DFT results

formula & symmetry & system & theory & work function φ [eV] \\
\hline
CaCuPdZn & R3m & (11-20) face, d_slab = 6.4 Å & r2SCAN & 3.91 \\
MgPdZnZr & F-43m & (110) face, d_slab = 13.7 Å & r2SCAN & 3.89 \\
In2OTi6 & P-3m1 & (10-10) face, d_slab = 5.1 Å & PBEsol & 4.16 \\
In5SSe2Te2 & R3m & (11-20) face, d_slab = 6.2 Å & r2SCAN & 4.71 \\